DFT results

Formula; Space group; System; Method; Remark; Result
[MoO2(C4H3O6)(OH)(H2O)]2− in water; -; "distorted octahedral, singlet, ligand bound by 1 alcohol O and 1 carboxyl O, protonated at alcohol O; ligand, in any protonation state: L-tartrate"; B3LYP-D4/C-PCM with no outer waters; -; maximum harmonic vibrational wavenumber 3809 cm^-1
orthorhombic Hf0.5Zr0.5O2(100) on amorphous SiO2; -; "interstitial H (charge +1; 4.0 Å into the orthorhombic Hf0.5Zr0.5O2 from the interface; nearest its centre are H at 0.0 Å, O at 1.0 Å and O at 2.0 Å) in a stack"; PBEsol on HSE06 geometries; "atoms' shifts narrowly missed their lab check; one small model of the interface; the alloy is an ordered stand-in"; "initial-state O 1s BE with the defect minus that without it, for one atom 1.0 Å from the defect center 1.28 eV; initial-state O 1s BE with the defect minus that without it, for one atom 2.0 Å from the defect center 0.27 eV; initial-state O 1s BE with the defect minus that without it, for one atom 2.2 Å from the defect center 0.17 eV; initial-state O 1s BE with the defect minus that without it, for one atom 2.4 Å from the defect center 0.17 eV; initial-state Zr 3d BE with the defect minus that without it, for one atom 2.5 Å from the defect center 0.21 eV; initial-state Hf 4f BE with the defect minus that without it, for one atom 2.5 Å from the defect center 0.05 eV"
Al2BaSi2; Pnma; crystal structure from r2SCAN, cell edges b, a, c in order of increasing length; LAK; its Fermi surface is small, so slight doping could change this greatly; "a-axis ρ₀λ figure of merit in the constant-mean-free-path approximation 470 ×10⁻¹⁶ Ω m²; product of bulk resistivity and electron mean free path for current along b, with constant mean free path 233 ×10⁻¹⁶ Ω m²; resistivity–mean free path product for transport along c, constant-λ approximation 921 ×10⁻¹⁶ Ω m²; product of bulk resistivity and electron mean free path ρ0λ (constant λ, conductivity averaged over directions) 400 ×10⁻¹⁶ Ω m²"
amorphous In-Ga-Zn oxide (In:Ga:Zn = 2:1:1); -; In atom (bonded to 6 O at 2.08 to 2.31 Å), defect-free, quenched sample 3; r²SCAN with semicore states; "such values missed their lab check, which had only other elements; a learned potential made the glass"; indium-115 quadrupolar coupling C_Q 153 MHz
a-SiO2 with an OH site density of 4.1 sites/nm²; -; "tetrakis(dimethylamido)zirconium adsorbed on a full inhibitor layer of acetic acid (bound by AcOH + OH* → C2H3O2* + H2O; 3.4 per nm²), less one molecule per cell,, 1.45 nm² supercell"; ωB97M-V//r²SCAN+rVV10; "not checked against measurements; one patch of a glass that a learned potential made; the slab has a lower form"; molecular adsorption energy, E(surface + molecule) − E(surface) − E(molecule) -1.08 eV
reaction Ti(CH3CH(CH3)O)4* + H* → Ti(CH3CH(CH3)O)3* + CH3CH(CH3)OH* on Al-terminated Al3Ti(110); -; -; rev-vdW-DF2; this method puts whole depositions too far uphill; surface reaction energy ΔE, each adsorbate in its own cell 1.03 eV
pristine α-Al2O3(0001); -; ordered monolayer of the carboxylic acid C9H18O2 (R-COOH → RCOO* + H*, R = octyl, H* on a surface anion), coverage 3.41 molecules nm⁻², 2 per surface cell; BEEF-vdW on rev-vdW-DF2 geometries; not checked against measurements; reaction energy per molecule relative to the uncoated surface and gas-phase molecules (negative = favorable) -2.69 eV
Ti(CH3CH(CH2)CH3)I3* → TiI3* + CH3CH(CH2)CH3* on the Al-terminated γ-TiAl(110) surface; -; -; harmonic transition-state theory on optB88-vdW//rev-vdW-DF2; the same calculation in rev-vdW-DF2 missed its lab check on barriers; "decadic logarithm of the forward rate coefficient in s⁻¹ at 200 °C 9.1; decadic logarithm of the forward rate coefficient in s⁻¹ at 300 °C 9.8; decadic logarithm of the forward rate coefficient in s⁻¹ at 400 °C 10.2; log10 of the reverse rate constant in s⁻¹ at 300 °C, per site at unit coverages 8.6"
amorphous In-Ga-Zn oxide (In:Ga:Zn = 2:2:1); -; "In atom (bonded to 5 O; 2.98 Å from the defect) at interstitial H (charge -1; as H on metal; nearest metals Ga at 1.5 Å, Ga at 2.5 Å, In at 2.6 Å, In at 3.0 Å and In at 3.1 Å)"; DFT-r2SCAN; "such values missed their lab check, which had only other elements; a learned potential made the glass; usually not the lowest form at this charge; includes a lasting rearrangement of the glass; the sign means little, as η is near 1"; "indium-115 quadrupolar coupling C_Q -264 MHz; EFG tensor asymmetry 0.90"
GaAs:S (F-43m, N_S = 8.1×10²⁰ cm⁻³, 3.7% of As sites); -; neutral dopants on a regular lattice, r2SCAN cell of the dopant-free crystal; DFT-r2SCAN; "not checked against measurements; rough, as the carriers share unlike valleys"; computed energy gap change attributable purely to doping-induced lattice strain -0.028 eV
Cu_W in a-Ni55W45; -; arithmetic mean over sites; DFT-r2SCAN; a learned potential made the glass; "Bader charge on the Cu atom -0.21 e; Bader atomic volume of Cu 11.9 Å³; on-site magnetic moment of Cu 0.0 Bohr magnetons; shortest interatomic distance from Cu 2.42 Å"
a-In-Zn-O (cation ratio In:Zn = 1:1); -; "Zn atom (bonded to 4 O; 3.58 Å from the defect) at interstitial H (charge -1; as a hydroxyl; nearest metals Zn at 2.5 Å, Zn at 2.5 Å, Zn at 2.6 Å, In at 2.6 Å and In at 2.6 Å)"; LAK on r²SCAN geometries; "such values missed their lab check; a learned potential made the glass; metals trap two of the electrons, and in HSE06 such forms are almost never as stable as charge +1; the sign means little, as η is near 1"; ⁶⁷Zn quadrupolar coupling constant C_Q -22.2 MHz
c-BAs; -; Ti_B, charge-neutral, 1 unpaired spin, Ti relaxed off-center to an interstitial-like position next to a vacancy; r²SCAN + T-matrix and Boltzmann transport; "this method missed its lab check; leaves out scattering by the defect's spin or reorientation; rough, as its electronic state depends on the k-points"; "lattice thermal conductivity κL (300 K, 1e17 defects/cm³) 1380 W m-1 K-1; κph (T = 300 K, n_def = 1 × 10¹⁸ cm⁻³) 947 W m-1 K-1; phonon thermal conductivity at 300 K and a defect density of 1 × 10¹⁹ cm⁻³ 290 W m-1 K-1; κL at 300 K with 1 × 10²⁰ defects/cm³ 81.2 W m-1 K-1"
2L WSe2 (parallel, AbA/AbA); -; anion sites in capitals, lowest plane first, at a biaxial strain of +1%; r²SCAN+rVV10; not checked against measurements; "ΔE relative to AbA BcB stacking 71.62 meV per unit cell; interlayer distance between facing atomic planes 3.885 Å"
CH2CHCH2O + O → CH2CHCHO + OH reaction with all species adsorbed on Ru(0001); -; -; rev-vdW-DF2; this method missed its lab check; ΔE‡ from the separately adsorbed reactants 1.63 eV
amorphous multicomponent oxide with In, Ga and Zn cations in a mole ratio of 4:1:1; -; "Ga atom (bonded to 5 O; 2.22 Å from the defect) at an O vacancy (charge +2; the missing O was bonded to 2 In and 2 Ga; nearest metals Ga at 2.2 Å, In at 2.3 Å, In at 2.5 Å, Ga at 2.8 Å and Zn at 3.3 Å)"; DFT-r2SCAN; "such values missed their lab check; a learned potential made the glass; includes a lasting rearrangement of the glass"; "⁷¹Ga QCC (C_Q) 19.5 MHz; EFG tensor asymmetry 0.35"
the gas-phase silylation Al(CH3CH(CH3)O)(CH3)2 + SiH4 → Al(CH3CH(CH3)O)(SiH3)(CH3) + CH4; -; -; ωB97M-V//ωB97X-D3(BJ); not checked against measurements; ΔH‡ (298 K, singlet path, vs. separated reactants) 155.3 kJ/mol
Ta; Im-3m; step along [001] on the (110) surface, unreconstructed, one layer high, from the vicinal (210) surface with terraces 7.0 Å wide, for the Ta atom with 11 neighbours within 3.41 Å; DFT-PBEsol; -; "displacement Δz from the ideal bulk site along the outward normal of the vicinal surface 0.00 Å; mean bond-length relaxation (d − d_bulk)/d_bulk -0.3 %; mean energy of the filled d states (EF set to zero) -1.58 eV"
wurtzite-type ZnO with magnesium substituted on 66.7% of the cation sites; -; (0001) thin film, in-plane biaxial strain -3%, one Mg32Zn16O48 quasirandom supercell, homogeneous ferroelectric switching along the path through the planar h-BN-like configuration; HSE06 on r²SCAN+rVV10 geometries; -; computed band gap (at the transition state) 4.00 eV
a-Ga-Zn-O (cation ratio Ga:Zn = 5:1); -; O atom (bonded to 2 Ga and 2 Zn at 1.91 to 2.06 Å), melt-quench model no. 2, without defects; LAK on r²SCAN geometries; "such values missed their lab check; a learned potential made the glass"; NQCC C_Q for ¹⁷O 2.99 MHz
WN; Pm-3m; Zn_W, chemical-potential range limited by precipitation of the pure elements or by vacancies forming spontaneously, without other compounds as competing phases; optB86b-vdW on r²SCAN geometries; not checked against measurements; "E_sol(Zn), W-rich, μ_Zn = E_bulk(Zn) 2.77 eV; E_sol(Zn), N-rich, μ_Zn = E_bulk(Zn) 1.68 eV"
adsorbed CH2CH on Rh(111); -; -; rev-vdW-DF2; this method missed its lab check; formation energy (reference species: CH4(g), H2(g)) 1.54 eV
the reaction SiBrCl* → SiCl* + Br* on Si-terminated HfSi(210) (axes b < c < a); -; -; optB88-vdW//rev-vdW-DF2; not checked against measurements; surface reaction energy ΔE, each adsorbate in its own cell -0.29 eV
the gas-phase protolysis Ni(CH2CHCH2)Cp + HI → Ni(CH2CHCH2)I + CpH; -; -; CCSD(T)//ωB97X-D3(BJ); "the same calculation in ωB97M-V missed its lab check on transition metals' reaction enthalpies; a large T1 diagnostic"; enthalpy change from reactants to products at 298 K 43.5 kJ/mol